Simulation summary

Ti4MoIr3 [I4/mmm]
functional: r²SCAN
B$_{0}$: 231 GPa

BaIrAl$_{2}$ [R$\bar{3}$m, #166]
functional: r²SCAN
B$_{0}$: 70 GPa

InIr2O6 [P21/m]
functional: r²SCAN
B$_{0}$: 196 GPa

CaPdGa$_{4}$ [Cmcm, #63]
functional: r²SCAN
B$_{0}$: 75 GPa

SrRhAlSi$_{2}$ [I$\bar{4}$m2, #119]
functional: r²SCAN
B$_{0}$: 101 GPa

Sc$_{5}$MgPd$_{4}$ [P4/mmm, #123]
functional: r²SCAN
B$_{0}$: 88 GPa

MgTiFe$_{4}$ [F$\bar{4}$3m, #216]
functional: r²SCAN
B$_{0}$: 107 GPa

Li$_{2}$Ca$_{2}$Si$_{2}$O$_{7}$ [P6$_{1}$22, #178]
functional: r²SCAN
B$_{0}$: 90 GPa

Th2Tl [I4/mcm]
functional: r²SCAN
B$_{0}$: 71 GPa

Tb$_{5}$CuBi$_{3}$ [P$\bar{6}$2m, #189]
functional: r2SCAN+rVV10
B$_{0}$: 69 GPa

Nb2C [Pbcn]
functional: r²SCAN
B$_{0}$: 248 GPa

LaY2Mg3Rh2Pt [Amm2]
functional: r²SCAN
B$_{0}$: 82 GPa

LaMgIrO6 [P312]
functional: r²SCAN
B$_{0}$: 123 GPa

La$_{2}$Cu$_{4}$GaAl [P$\bar{3}$m1, #164]
functional: r²SCAN
B$_{0}$: 79 GPa

VAsP [C2/m, #12]
functional: r²SCAN
B$_{0}$: 146 GPa

Ca$_{2}$ScPt$_{2}$ [C2/c, #15]
functional: r²SCAN
B$_{0}$: 65 GPa